β-Si3N4(0001) with NH2 at 6.0 × 10¹⁴ cm⁻² and NH at 6.0 × 10¹⁴ cm⁻², reaction N-Zr(NH2)(NMe2)2* + NH3 → N-Zr(NH2)2(NMe2)* + HNMe2 (co-reactant's ligand exchange; following N-H* + Zr(NMe2)4 → N-Zr(NMe2)3* + HNMe2 and then N-Zr(NMe2)3* + NH3 → N-Zr(NH2)(NMe2)2* + HNMe2; the grafted Zr is bonded to one NH and one NH2 of the surface), simulation cell of area 1.50 nm²
functional: r²SCAN+rVV10
zero-point energy correction to the activation barrier from the adsorbed state: -0.16 eV
zero-point vibrational energy (ZPVE) correction to the transition state energy with respect to the isolated reactants: -0.05 eV
ZPE contribution to ΔE_rxn (separated products relative to separated reactants): 0.07 eV

thermal ALD of Cu on Cu(111) from [CuI]3, then chd, doses: 10 Pa for 2 s then 100 Pa for 10 s, with 5 s purges, chd: 1,3-cyclohexadiene
functional: a mean-field microkinetic model on r²SCAN+rVV10//rev-vdW-DF2 (worse than guessing on published processes)
remark: this model missed its lab check; growth may be false or begin too cold, as the functionals may put it too far downhill; no growth of Cu
net growth per cycle (GPC) of Cu at 100 °C: 0.00 atoms/nm²
net growth per cycle (GPC) of Cu at 200 °C: 0.00 atoms/nm²
net growth per cycle (GPC) of Cu at 300 °C: 0.00 atoms/nm²

interstitial H in amorphous In-W-O with an In/W atomic ratio of 14/1, realization no. 3 of the 156-atom cell
functional: r²SCAN + transition-state theory
remark: a learned potential made the glass; the activation energy is too high, to judge by measurements on In-Ga-Zn oxides
log10 of the defect diffusion coefficient in cm²/s for charge state +1 at 100 °C: -18.1
log10 of the defect diffusion coefficient in cm²/s for charge state +1 at 200 °C: -14.8
log10 of the defect diffusion coefficient in cm²/s for charge state +1 at 300 °C: -12.6
log10 of the defect diffusion coefficient in cm²/s for charge state +1 at 400 °C: -11.0

baddeleyite (ZrO2), Ga_{Zr}-N_{O} complex, charge +1, spin 1/2, on the O site with 3 Zr at a mean 2.09 Å, about C1 symmetry, nucleus: N with 1 O at 1.38 Å, 1 Ga at 1.93 Å and 2 Zr at 2.23 to 2.95 Å, part of the defect and with the most spin
functional: r²SCAN on HSE06 geometries
remark: this charge is never the stable one; in a test radical the isotropic part was over 25% off the all-electron value
a_iso(¹⁴N): 59.3 MHz
axial part b of the ¹⁴N hyperfine interaction (A∥ = a_iso + 2b): 41.3 MHz

SiHCl3* → SiCl3* + H* on O-precovered, Si-terminated Mo3Si(110) (16.3 O/nm²), A = 1.35 nm²
functional: r²SCAN+rVV10//rev-vdW-DF2
remark: the same calculation in rev-vdW-DF2 missed its lab check on clean surfaces' barriers; the surface itself rearranges; the layer rearranges into a lower form than its reference; counts from the reactant's rearranged layer; the top may be too high, as its layer is in a higher form than the reactant's; the search may have missed a lower arrangement of the layer; may include a further rebuilding of the surface; only an estimate, as no saddle converged
activation barrier relative to the adsorbed reactant: 1.16 eV

α-cristobalite SiO2(101) slab bearing 4.9 single silanols (≡Si-OH) per square nanometer of surface, band of the N-C stretch of CH3 bonded to N (mixed with the N-C stretch of CH2 bonded to C and N; the higher in wavenumber of 2 such; one mode per cell) at the reacting site after the step O-H* + Hf(NEtMe)4 → O-Hf(NEtMe)3* + HNEtMe, simulation cell of 1.6 nm²
functional: r²SCAN+rVV10
remark: the product may have lower forms
d_avg of the bonds involved in the stretching mode: 1.451 angstrom
longitudinal Cartesian force constant between the bonded atoms: 20.0 eV/Å²
participation of the named motion in the band: 48 %

interstitial hydrogen close to the interface of nitridated SiO2 on the polar faces of 4H-SiC, 0.3 Å into the a-SiO2 film from interface 2 (C-polar 4H-SiC(000-1) in contact with nitrided SiO2), 1-fold N-coordinated at charge +1, 1-fold C-coordinated at charge -1
functional: HSE06 hybrid DFT
remark: one site in one model; its rebonding leaves an atom further out short of a bond
net spin moment, q = -1: 0.00 Bohr magnetons
H–C bond length, the shortest bond of the H atom, in charge state -1: 1.092 angstrom
partial charge of the hydrogen atom from intrinsic atomic orbitals, charge state -1: 0.20 e

NbAl3 (I4/mmm), Ni migration by the vacancy mechanism, on Al's site, paired with a vacancy of Al
functional: r2SCAN meta-GGA
Bader charge on Ni in the most stable configuration: -1.28 e
magnetic moment of the nickel atom in the minimum-energy configuration: 0 Bohr magnetons
ground-state relaxation volume: -5.8 Å3
shortest Ni–Al interatomic distance in the most stable configuration: 2.60 angstrom
shortest Ni–Nb interatomic distance in the most stable configuration: 2.89 angstrom

3C-SiC (F-43m), Fe_{Si}, total magnetic moment 4 μB for q = 0 and 5 μB for q = -1
functional: DD-r²SCAN
remark: from an extrapolated curve; such barriers missed their lab check, and real ones can be far lower
classical hole capture barrier at charge -1 from the configuration coordinate diagram: 0.70 eV

amorphous In-Ga-Zn oxide (In:Ga:Zn = 3:2:1), O atom (bonded to 2 In and 1 Ga; 3.05 Å from the defect) at an O vacancy (charge +2; the missing O was bonded to 1 In and 2 Ga; nearest metals In at 2.3 Å, Ga at 2.3 Å, Ga at 2.4 Å, In at 2.9 Å and In at 3.4 Å)
functional: LAK on r²SCAN geometries
remark: such values missed their lab check; a learned potential made the glass; includes a lasting rearrangement of the glass
¹⁷O quadrupolar coupling constant C_Q: 5.94 MHz

Ge(110) surface with each topmost Ge atom bonded to one H atom, etch step (*Ge)(*GeH)2Ge(CH3) + H2O(g) → (*Ge)(*GeH)Ge(CH3)(OH) + *GeH2 (H2O breaking the Ge-Ge chain bond), in-plane cell area of 1.36 nm²
functional: rev-vdW-DF2//r²SCAN+rVV10
remark: not checked against measurements
adsorption energy of the pre-reaction complex (negative if exothermic): -0.18 eV
ΔE (separated reactants → product): 1.45 eV
reaction energy ΔE at the best site identified (product minus isolated reactants): 1.28 eV

alpha-Al2O3, C_{Al}-Y_{Al} complex, charge +1, atom: Y with 6 O at 1.99 to 2.38 Å and 1 C at 3.12 Å, part of the defect
functional: PBEsol ΔSCF on r²SCAN geometries
remark: such values missed their lab check, which had only other elements
ΔE_B(Y 3d) relative to Y_Al (q = 0): 0.29 eV

bare TiO2(110) in the rutile structure, ordered monolayer of the amine C6H7N (R-NH2 → RNH2*, R = phenyl), 5.23 molecules/nm², 2 per cell
functional: BEEF-vdW on rev-vdW-DF2 geometries
remark: this kind of calculation missed its lab check; sensitive to the slab's thickness; such changes were mostly too negative; not every molecule is bonded to the surface
vacuum level shift ΔE_vac on coating, excluding band bending: -0.61 eV

amorphous SrTiO3, reaction Ti-O + H2 → Ti-H + H-O of one molecule with one Ti-O bond, at one 1.84 Å bond picked for a low product, with the attacked Ti bonded to 5 O, and the leaving O to 1 Ti and 4 Sr at angles of 89°, 95°, 105° and 159° to the bond
functional: r²SCAN+rVV10
remark: barely checked against measurements; a learned potential made the glass; other bonds change too; probably about 0.2 eV too low, to judge by coupled cluster on molecules; the search is unsure in glasses with a metal; reducing the cations instead may be far more favourable; the attacked bond doesn't fully break
relative TS energy ΔE_TS (w.r.t. the gas-phase reactant and guest-free glass): 1.19 eV

HfZrO4 (Pc), Al on Zr's site next to W on Hf's site, polar orthorhombic phase, Hf and Zr in alternate (001) planes, charge +1
functional: r2SCAN meta-GGA
remark: such values missed their lab check
initial-state O 1s core-level binding energy shift relative to the pristine crystal for an atom 3.9 Å from the defect center (higher value of 2 inequivalent site types at that distance): 0.65 eV

B1 MgO, Na_{Mg}-Na_{Mg} complex, global-minimum configuration found for each charge state
functional: HSE06 hybrid DFT
remark: the supercell may bias an open shell's anisotropy; not checked against measurements
minimum dE_f/dε over defect orientations for biaxial tensile strain in the (001) plane, charge state 0: -177 meV/%
largest (most positive or least negative) strain derivative of the formation energy among defect orientations, (001) biaxial tension, q = 0: -144 meV/%
dE_f/dε for uniaxial stress ∥ [110] (ε > 0 in tension, q = 0, min. over orientations): -120 meV/%
dE_f/dε for uniaxial stress ∥ [110] (ε > 0 in tension, q = 0, max. over orientations): -17 meV/%